BiTi4Sb in I4mm / r2SCAN meta-GGA / n(Ti 3d) per atom summed over filled states 3.0 / centre of gravity of the occupied Ti 3d states with respect to the Fermi energy -1.53 eV / n(Bi 6s) per atom summed over filled states 1.6 / centre of gravity of the occupied Bi 6s states with respect to the Fermi energy -12.02 eV / n(Bi 6p) per atom summed over filled states 3.9 / centre of gravity of the occupied Bi 6p states with respect to the Fermi energy -3.68 eV
Rb2Pt3CmS6 in Fmmm / r²SCAN+rVV10 / average Bader volume of Rb 27.0 Å3 / average Bader volume of Pt 21.7 Å3 / ⟨V_Bader⟩(Cm) 18.5 Å3 / average Bader volume of S 26.4 Å3